First-principles data

We ran r²SCAN on Ca2CuP2O8 (#2) and found that its Pugh's ductility index (B/G) is 2.27, its longitudinal sound velocity is 5.77 km/s, its sound velocity vT (shear mode) is 3.04 km/s, its average sound speed v_avg is 3.40 km/s, its Debye temperature is 431 K and its κph,min is 1.2 W/(m K). When InBF4 (#62) is calculated with r²SCAN, the Pugh's ductility index (B/G) is 3.95, the longitudinal sound velocity is 2.63 km/s, the sound velocity vT (shear mode) is 1.14 km/s, the average sound speed v_avg is 1.29 km/s, the Debye temperature is 154 K and the κph,min is 0.44 W/(m K). We ran r²SCAN on AlPd5Ge (#123) (remark: metallic, and in good metals electrons carry most of the heat) and found that its Pugh's ductility index (B/G) is 2.71, its longitudinal sound velocity is 5.10 km/s, its sound velocity vT (shear mode) is 2.54 km/s, its average sound speed v_avg is 2.85 km/s, its Debye temperature is 342 K and its κph,min is 0.92 W/(m K). We ran r²SCAN on Pd9MnLa2 (#123) (remark: metallic, and in good metals electrons carry most of the heat) and found that its Pugh's ductility index (B/G) is 3.13, its longitudinal sound velocity is 4.20 km/s, its sound velocity vT (shear mode) is 1.99 km/s, its average sound speed v_avg is 2.24 km/s, its Debye temperature is 257 K and its κph,min is 0.68 W/(m K). We ran r²SCAN on GaAgGeS4 (#1) and found that its Pugh's ductility index (B/G) is 2.06, its longitudinal sound velocity is 3.81 km/s, its sound velocity vT (shear mode) is 2.07 km/s, its average sound speed v_avg is 2.31 km/s, its Debye temperature is 242 K and its κph,min is 0.55 W/(m K). When SnRh2Y2 (#15) is calculated with r²SCAN (remark: metallic, and in good metals electrons carry most of the heat), the Pugh's ductility index (B/G) is 3.25, the longitudinal sound velocity is 4.43 km/s, the sound velocity vT (shear mode) is 2.07 km/s, the average sound speed v_avg is 2.33 km/s, the Debye temperature is 250 K and the κph,min is 0.62 W/(m K). We ran r²SCAN on TeOF2 (#4) and found that its Pugh's ductility index (B/G) is 1.53, its longitudinal sound velocity is 2.84 km/s, its sound velocity vT (shear mode) is 1.68 km/s, its average sound speed v_avg is 1.86 km/s, its Debye temperature is 223 K and its κph,min is 0.56 W/(m K). When CrW3B3 (#63) is calculated with r²SCAN (remark: metallic, and in good metals electrons carry most of the heat), the Pugh's ductility index (B/G) is 1.76, the longitudinal sound velocity is 6.53 km/s, the sound velocity vT (shear mode) is 3.72 km/s, the average sound speed v_avg is 4.13 km/s, the Debye temperature is 562 K and the κph,min is 1.6 W/(m K). When Cr2SmB6 (#71) is calculated with r²SCAN (remark: metallic, and in good metals electrons carry most of the heat), the Pugh's ductility index (B/G) is 1.09, the longitudinal sound velocity is 8.51 km/s, the sound velocity vT (shear mode) is 5.47 km/s, the average sound speed v_avg is 6.01 km/s, the Debye temperature is 848 K and the κph,min is 2.4 W/(m K). We ran r²SCAN on CoPd3Ge4 (Pm) (remark: metallic, and in good metals electrons carry most of the heat) and found that its Pugh's ductility index (B/G) is 2.29, its longitudinal sound velocity is 4.83 km/s, its sound velocity vT (shear mode) is 2.53 km/s, its average sound speed v_avg is 2.83 km/s, its Debye temperature is 339 K and its κph,min is 0.89 W/(m K). We ran r2SCAN+rVV10 on C18H20N4O4 (#1) and found that its Pugh's ductility index (B/G) is 2.57, its longitudinal sound velocity is 4.06 km/s, its sound velocity vT (shear mode) is 2.06 km/s, its average sound speed v_avg is 2.31 km/s, its Debye temperature is 333 K and its κph,min is 1.1 W/(m K). When Ca3F7 (#12) is calculated with r²SCAN, the Pugh's ductility index (B/G) is 1.98, the longitudinal sound velocity is 5.72 km/s, the sound velocity vT (shear mode) is 3.14 km/s, the average sound speed v_avg is 3.50 km/s, the Debye temperature is 446 K and the κph,min is 1.2 W/(m K). We ran r²SCAN on ordered TaGa1.5Al1.5 (#115) (remark: metallic, and in good metals electrons carry most of the heat) and found that its Pugh's ductility index (B/G) is 1.35, its longitudinal sound velocity is 5.77 km/s, its sound velocity vT (shear mode) is 3.52 km/s, its average sound speed v_avg is 3.89 km/s, its Debye temperature is 463 K and its κph,min is 1.1 W/(m K). When ordered Cd0.5Zn0.5Se (#8) is calculated with r2SCAN+rVV10, the Pugh's ductility index (B/G) is 2.93, the longitudinal sound velocity is 3.99 km/s, the sound velocity vT (shear mode) is 1.93 km/s, the average sound speed v_avg is 2.17 km/s, the Debye temperature is 220 K and the κph,min is 0.51 W/(m K). When Ni2CoNb (#38) is calculated with r²SCAN (remark: metallic, and in good metals electrons carry most of the heat), the Pugh's ductility index (B/G) is 2.07, the longitudinal sound velocity is 6.08 km/s, the sound velocity vT (shear mode) is 3.30 km/s, the average sound speed v_avg is 3.68 km/s, the Debye temperature is 479 K and the κph,min is 1.3 W/(m K). When PdCrTe3 (R-3) is calculated with r²SCAN (remark: metallic, and in good metals electrons carry most of the heat), the Pugh's ductility index (B/G) is 3.21, the longitudinal sound velocity is 3.53 km/s, the sound velocity vT (shear mode) is 1.66 km/s, the average sound speed v_avg is 1.87 km/s, the Debye temperature is 190 K and the κph,min is 0.45 W/(m K).